Computed values

PBEsol on HSE06 geometries run on Al2SiO5 on GaN(0001), N dangling bond (backed by three Ga) with S in place of the N (charge 0; 0.6 Å into the GaN from the interface at the N face (000-1) of GaN; nearest its centre are S at 0.0 Å, Ga at 2.2 Å and Ga at 2.2 Å) in a stack (remark: atoms' shifts narrowly missed their lab check; one small model of the interface) finished: initial-state contribution to the defect-induced Ga 2p binding-energy shift ΔE_B, averaged over 2 atoms at a distance of 2.2 Å from the defect center = 0.21 eV, Ga 2p ΔBE due to the defect (initial state, single atom, r = 2.3 Å from the defect centre) = 0.19 eV, O 1s ΔBE due to the defect (initial state, single atom, r = 2.8 Å from the defect centre) = -0.19 eV, O 1s ΔBE due to the defect (initial state, single atom, r = 2.9 Å from the defect centre) = -0.11 eV, O 1s ΔBE due to the defect (initial state, single atom, r = 3.1 Å from the defect centre) = -0.08 eV, initial-state contribution to the defect-induced N 1s binding-energy shift ΔE_B, averaged over 2 atoms at a distance of 3.2 Å from the defect center = -0.01 eV